Al3 Ga2 In1 P6 (Cm) (uniaxial [001] strain of -1.6%) was studied in PBEsol+D3, where its electron effective mass equals 0.36 electron masses.
Within DFT (PBE), Si5 Sn3 (Amm2) (remark: doubtful: it includes the strain energy of another functional's geometry) is found to have a formation energy of 0.16 eV per atom.